Computed values

PBE gives rocksalt niobium monocarbide [Fm-3m] a density of electronic states g(E) within roughly 0.4 eV on either side of the Fermi level of 0.371 states/eV per atom.
r2SCAN predicts that Sb substituting for W (Sb_W) in δ-tungsten mononitride [P-6m2] (5.56% Sb) has a density of electronic states g(E) within roughly 0.4 eV on either side of the Fermi level of 0.387 states/eV per atom.
MS2 predicts that Si substituting for As (Si_As) (4-fold site) in rhombohedral FeNiAs4 [R-3m] (1 in 16) has a density of electronic states g(E) within roughly 0.4 eV on either side of the Fermi level of 0.458 states/eV per atom.
PBE predicts that Cd substituting for Sn (site 2 of 2) in Ag3Zn3Sn2 [Pmm2] (1 in 8) has a density of electronic states g(E) within roughly 0.4 eV on either side of the Fermi level of 0.313 states/eV per atom.